Computed values

monoclinic ordered Sn0.75Si0.75Ge0.5C (Cm, no. 8), biaxially strained by -0.8% in the (001) plane by DFT-PBEsol → calculated bandgap 0.00 eV
tetragonal AgCuZnGeTe4 (I-4, no. 82) by PET-OMAD-S (machine-learned potential) → average volume per atom 28.3 Å^3/atom